DFT results

[HSE] Al₄P₂AsSb (R3m), P = 4 GPa: theoretical Eg = 0.64 eV
[PET-OMAD-S (machine-learned potential)] CuAgZnTiS4 (I-4) (remark: without LO-TO splitting): highest Γ-point phonon frequency = 404 1/cm